We ran DFT (r2SCAN) on Au2Ir6TaY7 (Imm2) (far pair) and found that its N(E) within ~0.4 eV of E_F is 0.551 states/eV per atom and its pair binding energy (negative = bound) is -0.390 eV.
When a chromium dopant on a titanium site (Cr_Ti) in L12 Ir3Ti (Pm-3m) (1 in 8) is calculated with hybrid DFT (HSE06), the energy of substitution is 3.53 eV.
We ran optPBE-vdW on Cu2GaY2 (C2/c) (remark: doubtful: it includes the strain energy of another functional's geometry) and found that its heat of formation is -0.42 eV per atom.
When an Ag3Co4Ir(11-20) slab (P3m1) (5.3 Å film) is calculated with DFT (r2SCAN), the work function is 4.44 eV.
When a carbon dopant on a nitrogen site (C_N) in CaNRh (P4/mmm) (1 in 8) is calculated with hybrid DFT (HSE06), the energy of substitution is 1.53 eV.
We ran TASK on CuMg5Ni2O8 (P4/mmm) (remark: doubtful) and found that its N(E) within ~0.4 eV of E_F is 0.074 states/eV per atom, its spin polarisation near the Fermi level is 65.01 % and its largest on-site spin moment is 1.689 μ_B.
We ran DFT (r2SCAN) on an iron dopant on a ruthenium site (Fe_Ru) in RuSnTiV (F-43m) (1 in 8) and found that its N(E) within ~0.4 eV of E_F is 0.201 states/eV per atom, its spin polarisation near the Fermi level is -74.72 %, its cell spin magnetic moment is 23.94 μ_B and its largest on-site spin moment is 2.421 μ_B.
We ran rVV10 on ClSbSe (P21/m) and found that its cell parameter a is 6.046 angstrom, its unit cell dimension b is 4.073 angstrom and its lattice parameter c is 7.050 angstrom.